DFT results

HSE06 hybrid DFT run on Sc2Pd (Fd-3m) (remark: doubtful: it includes the strain energy of another functional's geometry) finished: formation energy = -0.79 eV/atom
optB88-vdW run on MgTl2SnTe4 (I-42m), neutral tin self-interstitial, 32-atom supercell, referenced to the pure elements (remark: doubtful: it includes the strain energy of another functional's geometry) finished: formation energy = 1.61 eV
PBEsol+DMFT run on SrRuFeGe2 (I-4m2) finished: largest lasting moment of a d shell in the paramagnet = 1.775 μB, largest instantaneous moment of a d shell = 2.300 μB
HSE06 hybrid DFT run on Nb2WCN2 (P-6m2) finished: density of states within about 0.2 eV of the Fermi level = 0.159 states/eV per atom
r2SCAN meta-GGA run on La6Ru2Zn (C2/m), (010) facet, 5.2 Å slab finished: work function = 2.61 eV
rVV10 run on MnCoNiSe3 (P21/m), ultrathin sheet, thickness of 2 layers (remark: doubtful) finished: work function = 4.87 eV
DFT-LDA run on Sn2SSe (Pmc21), ultrathin sheet, thickness of 4 layers finished: calculated band gap = 0.63 eV
r2SCAN meta-GGA run on cubic double perovskite strontium aluminum tantalate, substitutional cadmium on the tantalum site, 1 out of 4 finished: substitution energy = 13.38 eV